First-principles data

a-GeSe, reaction Ge-Se + HF → Ge-F + H-Se of one molecule with one Ge-Se bond, at one 2.4 Å bond picked as typical, with the attacked Ge bonded to 2 Se and 2 Ge, and the leaving Se to 2 Ge at an angle of 96° to the bond, at the transition state; r2SCAN+rVV10 (remark: a learned potential made the glass; the attacked bond doesn't fully break); imaginary normal-mode frequency with the remainder of the glass matrix immobilized: 546 cm-1; distance between the attacked Ge and the leaving Se: 2.63 Å; distance from the molecule-derived F to the attacked Ge site: 2.15 Å; distance of the transferred hydrogen atom from the molecule's fluorine atom: 1.34 Å; distance between the leaving Se and the transferred H: 1.60 Å
amorphous HfSiO4, reaction Si-O + H2S → Si-SH + H-O of one molecule with one Si-O bond, at one 1.61 Å bond picked for a low transition state and for a low product, with the attacked Si bonded to 4 O, and the leaving O to 1 Si and 1 Hf at an angle of 137° to the bond, at the transition state; r2SCAN+rVV10 (remark: a learned potential made the glass; other bonds change too; the highest of 2 saddles; the attacked bond doesn't fully break; a higher saddle may lie on the way); imaginary normal-mode frequency with the remainder of the glass matrix immobilized: 675 cm-1; distance between the attacked Si and the leaving O: 1.68 Å; distance from the molecule-derived S to the attacked Si site: 3.07 Å; distance of the transferred hydrogen atom from the molecule's sulfur atom: 1.68 Å; distance between the leaving O and the transferred H: 1.21 Å
a-GeSe₂, reaction Se-Se + H2 → Se-H + H-Se of one molecule with one Se-Se bond, at one 2.35 Å bond picked as typical, with the attacked Se bonded to 1 Se and 1 Ge, and the leaving Se to 1 Se and 1 Ge at an angle of 94° to the bond, at the transition state; r2SCAN+rVV10 (remark: a learned potential made the glass; other bonds change too); imaginary normal-mode frequency with the remainder of the glass matrix immobilized: 239 cm-1; distance d between the Se at the site of attack and the leaving Se: 4.33 Å; Se–H attack distance (target atom to the attacking atom of the molecule): 2.17 Å; distance between the molecule's attacking and transferred hydrogen atoms: 0.80 Å; distance between the leaving Se and the transferred H: 2.13 Å